DFT results

GaSe, 2D form, +1.6% biaxial strain in its plane; DFT-PBE; energy relative to the unstrained cell 3.711 meV/atom; mean in-plane stress, positive in tension 1.273 N/m
PbSi4C5 in R3m, #160, +2.4% biaxial strain in the (0001) plane; GFN1-xTB (tight binding); volume 12.8 Å³/atom